When Co₃Fe₂Mn [P4/mmm] is calculated with MACE-MPA-0 (machine-learned potential), the elastic tensor component C44 is 138.8 GPa, the polycrystalline Poisson's ratio ν (Hill average) is 0.286, the speed of sound (longitudinal, polycrystalline) is 6.469 km/s, the polycrystalline shear wave velocity is 3.544 km/s and the Debye temperature (elastic) is 517.5 K.
When Ca2CdAsBi [Cmc21] is calculated with HISS, the calculated VBM–CBM gap is 1.10 eV.